Calculated properties

We ran RPA+rSE@PBEsol//r²SCAN+rVV10 on AlCl3 bound to hydroxylated monoclinic HfO2(001), areal density of bridging OH 7.6/nm² (0.95 intact molecules per nm²) (remark: not checked against measurements; counts from the monomer, though the vapour can be largely dimers; at best metastable, as a reacted form is lower in r2SCAN+rVV10) and found that its electronic adsorption energy ΔE_ads, exothermic negative is -2.69 eV. When HfCp2Me2 adsorbed on bare α-MoO3(010) (coverage 0.77 per nm², intact) is calculated with RPBE-D3//r²SCAN+rVV10 (remark: not checked against measurements; partly dissociated, with a bond stretched by over 18%; the gap nearly closes, so it's sensitive to the cell and method; at best metastable, as a reacted form is lower in r2SCAN+rVV10), the electronic adsorption energy ΔE_ads, exothermic negative is -0.94 eV. We ran r²SCAN+rVV10 on dicobalt hexacarbonyl tert-butylacetylene adsorbed on bare Si(100), with buckled dimers (p(2×2)) (0.42 intact molecules per nm²) (remark: this method missed its lab check; partly dissociated, with a bond stretched by over 18%) and found that its electronic adsorption energy ΔE_ads, exothermic negative is -2.45 eV. We ran rev-vdW-DF2 on SiBr3CH3 on Mo(110) (remark: this method missed its lab check) and found that its adsorbate binding energy (negative = attractive) is -1.03 eV and its formation energy w.r.t. CH4(g) + SiH4(g) + HBr(g) + H2(g) is -3.27 eV. When BMe3 adsorbed on hydroxylated α-Al2O3(0001), with 15.3 bridging OH per nm² (coverage 0.73 per nm², intact) is calculated with r²SCAN+rVV10 (remark: not checked against measurements), the electronic adsorption energy ΔE_ads, exothermic negative is -0.55 eV. When C2H6 adsorbed on the N termination of epsilon-TaN(10-11) is calculated with RPBE//rev-vdW-DF2 (remark: the same calculation in rev-vdW-DF2 missed its lab check), the adsorbate binding energy (negative = attractive) is -0.02 eV and the formation energy (reference species: CH4(g), H2(g)) is 0.81 eV. When SiPh(OMe)3 adsorbed on α-cristobalite SiO2(101) with 2.4 OSiMe3 and 2.4 OH per nm² (0.61 intact molecules per nm²) is calculated with r²SCAN+rVV10 (remark: not checked against measurements; one of several forms of this termination), the electronic adsorption energy ΔE_ads, exothermic negative is -0.86 eV. When phenol adsorbed on bare anatase TiO2(101) (coverage 0.86 per nm², intact) is calculated with RPBE-D3//r²SCAN+rVV10, the electronic adsorption energy ΔE_ads, exothermic negative is -1.00 eV. When (3-aminopropyl)triethoxysilane adsorbed on β-Si3N4(0001) with 6.0 F and 6.0 NH per nm² (coverage 0.67 per nm², intact) is calculated with RPBE-D3//r²SCAN+rVV10 (remark: not checked against measurements), the electronic adsorption energy ΔE_ads, exothermic negative is -0.87 eV. We ran r²SCAN+rVV10//rev-vdW-DF2 on SiF2 on Ru(0001) (remark: the same calculation in rev-vdW-DF2 missed its lab check) and found that its adsorbate binding energy (negative = attractive) is -3.30 eV and its reaction energy to form it from the gases HF, SiH4 and H2 is -4.16 eV. We ran rev-vdW-DF2//r²SCAN+rVV10 on RuCp2 adsorbed on fluorinated monoclinic ZrO2(-111), with 18.0 F per nm² (coverage 0.75 per nm², intact) (remark: not checked against measurements; the surface is metastable, as it has a lower form; a bond of the surface opens) and found that its electronic adsorption energy ΔE_ads, exothermic negative is -0.78 eV. We ran rev-vdW-DF2//r²SCAN+rVV10 on N2O on the Ge(100)-(2×1):Cl surface, one Cl on every dimer atom (0.78 intact molecules per nm²) (remark: not checked against measurements) and found that its electronic adsorption energy ΔE_ads, exothermic negative is -0.16 eV. We ran RPBE//rev-vdW-DF2 on Al-precovered Ir(111) (11.6 Al per nm²) with adsorbed IrF6 (A = 1.03 nm²) (remark: the same calculation in rev-vdW-DF2 missed its lab check on clean surfaces; the surface itself rearranges; an adsorbed state may be short-lived; it may split as it lands; the search may have missed a lower arrangement of the layer) and found that its adsorbate binding energy (negative = attractive) is -5.66 eV. When SiH4 on hydroxylated SrO-terminated tetragonal SrTiO3(001) with 3.3 μ2-OH (Sr–OH–Sr) and 3.3 lattice OH per nm² (0.83 intact molecules per nm²) is calculated with ωB97M-V//r²SCAN+rVV10 (remark: not checked against measurements; the real surface's reconstruction is left out; the surface is metastable, as it has a lower form), the electronic adsorption energy ΔE_ads, exothermic negative is -1.21 eV. When atomic O adsorbed on graphite(0001) (areal density of adsorbates: 0.77 nm⁻²) is calculated with rev-vdW-DF2//r²SCAN+rVV10 (remark: not checked against measurements), the electronic adsorption energy ΔE_ads, exothermic negative is -2.09 eV and the adsorption energy relative to ½ O2 is 0.99 eV. When Rh(acac)(CO)2 adsorbed on Rh(111) precovered with 5.1 O per nm² (1.57 nm² cell, acac: acetylacetonate) is calculated with rev-vdW-DF2 (remark: this method missed its lab check on clean surfaces), the adsorbate binding energy (negative = attractive) is -2.55 eV and the coverage-induced change in adsorption energy from the clean surface (positive if weaker) is 0.72 eV. When CH4 adsorbed on the clean GaAs(110) surface (0.74 intact molecules per nm²) is calculated with HSE06-D3//r²SCAN+rVV10 (remark: the same calculation in r2SCAN+rVV10 missed its lab check), the electronic adsorption energy ΔE_ads, exothermic negative is -0.23 eV. When MoF6 on the TiN(111) surface with a full monolayer of O substituting for the next N layer (1.08 intact molecules per nm²) is calculated with r²SCAN+rVV10 (remark: not checked against measurements; an idealized termination; a bond of the surface opens), the electronic adsorption energy ΔE_ads, exothermic negative is -1.65 eV. When SiCl4 adsorbed on 4H-SiC(0001), with one OH on each top Si atom (coverage 1.02 per nm², intact) is calculated with ωB97M-V//r²SCAN+rVV10 (remark: not checked against measurements; an idealized termination), the electronic adsorption energy ΔE_ads, exothermic negative is -0.42 eV. We ran rev-vdW-DF2 on CH4 surface species on a NiSi2(111) slab with silicon termination (remark: this method missed its lab check) and found that its adsorbate binding energy (negative = attractive) is -0.12 eV. When EtOH adsorbed on fluorinated bixbyite In2O3(111), with 3.4 bridging F per nm² (0.56 intact molecules per nm²) is calculated with r²SCAN+rVV10 (remark: not checked against measurements), the electronic adsorption energy ΔE_ads, exothermic negative is -1.43 eV. When aniline adsorbed on bare MgO(100) (0.71 intact molecules per nm²) is calculated with ωB97M-V//r²SCAN+rVV10, the electronic adsorption energy ΔE_ads, exothermic negative is -1.01 eV. We ran HSE06-D3//r²SCAN+rVV10 on F2 on Cl-terminated Si0.5Ge0.5(100)-(2×1), with one Cl per dimer atom (0.82 intact molecules per nm²) (remark: not checked against measurements; one random arrangement of the alloy; at best metastable, as a reacted form is lower in r2SCAN+rVV10) and found that its electronic adsorption energy ΔE_ads, exothermic negative is -0.03 eV. We ran rev-vdW-DF2//r²SCAN+rVV10 on CHF3/fluorinated β-Ga2O3(010) (F_t 2.9 nm⁻², F_br 8.7 nm⁻²) (0.73 intact molecules per nm²) (remark: not checked against measurements; the surface is metastable, as it has a lower form) and found that its electronic adsorption energy ΔE_ads, exothermic negative is -0.46 eV.